Computed values

Within r2SCAN, Ti3ZnN [Pm-3m] is found to have a states at the Fermi level of 0.61 per eV per atom. BiVO4 [Pnna] was studied in r2SCAN shifted to the HSE06 gap, where its onset of direct absorption at 1 per μm equals 3.54 eV, its calculated onset above band gap equals 0.21 eV, its onset of direct absorption at 10 per μm equals 3.78 eV, its direct absorption at 589 nm equals 0.00 per μm and its efficiency of an ideal solar cell 0.5 μm thick by direct absorption equals 1.0 %. Sr2LaPuO6 [P21/c, #14] was studied in r2SCAN, where its volume equals 16.2 Å³ per atom. InCrS3 [P21/m, #11] was studied in r2SCAN+rVV10, where its band centre from the valence band top (filled shells, S 3p) equals -2.77 eV.